Q: What does PET-OMat-S (machine-learned potential) give for La2Cu2AsP (C2/m)?
A: The Voigt–Reuss–Hill shear modulus is 61.14 GPa, the Young's modulus E in the Hill approximation is 149.6 GPa, the highest Γ-point phonon frequency of the simulation cell is 319.0 cm⁻¹, the ΔH_mix relative to LaCuP (P63/mmc) and LaCuAs (P63/mmc) is 1.377 meV/atom, the Poisson's ratio (Hill) is 0.223 and the longitudinal acoustic velocity (polycrystalline average) is 5.029 km s⁻¹.

Q: What does PET-OMat-S (machine-learned potential) give for ordered Ta0.5Nb0.5Au (Cmm2)?
A: The Voigt–Reuss–Hill shear modulus is 28.32 GPa, the Young's modulus E in the Hill approximation is 80.16 GPa, the Poisson's ratio (Hill) is 0.415, the longitudinal acoustic velocity (polycrystalline average) is 3.558 km s⁻¹, the transverse elastic wave velocity in the polycrystal is 1.355 km s⁻¹ and the θD from elastic constants is 174.7 K.